ε-TaN (P-62m, no. 189) by PBEsol -> near-Fermi-level density of states (DOS, window half-width ≈ 0.4 eV) 0.117 states/eV per atom
MoRu4 (P-6m2) by PBEsol -> unit cell dimension a 2.710 Å, cell length c 21.56 Å
WMoTe4 (Cm, no. 8), free-standing 2D crystal, 1L nanosheet by vdW-DF-cx -> valence band maximum below the vacuum level 4.84 eV
Sc2InAlN4 (R-3m) by PBEsol -> c13 102.3 GPa, c33 423.3 GPa, c44 107.1 GPa, Voigt-Reuss-Hill Poisson ratio ν_VRH 0.256, longitudinal wave speed c_L in a polycrystal 8.273 km s⁻¹, aggregate shear-wave velocity V_S 4.737 km s⁻¹
antifluorite Mg2Ge, (111) slab, 11.1 Å slab by PBE -> electron affinity χ 2.79 eV
Mg3ZnO4 (Cmmm, no. 65) by B3LYP -> calculated largest gap near E_F 5.732 eV, calculated energy gap between occupied and unoccupied states 5.732 eV
Ga3AsSb2 (I-4m2), neutral As-on-Sb antisite, 30-atom cell, from the pure elements by PBEsol -> defect formation enthalpy ΔH_f -0.36 eV
TiRuO4 (Cmmm, no. 65), (010) slab, 10.0 Å slab by r2SCAN -> net spin moment 0.33 μB/atom